Crystal; Space group; Functional; Result
hexagonal Fe₂TaAs₃; P6₃/mmc; r2SCAN+rVV10; total magnetic moment per atom 0.00 μB per atom
tetragonal Mo₄B; P4/mbm; r2SCAN; volume per atom 13.6 A^3/atom
BaNiInO4; P2/m; r2SCAN+U; total magnetic moment per atom 0.00 μB per atom
ScGaO2; P-1; r2SCAN; "mass per unit volume 4.73 g/cm3; E_compound − E_competing phases 95 meV per atom; E_coh 5.90 eV per atom; D(EF) 0.05 per eV per atom"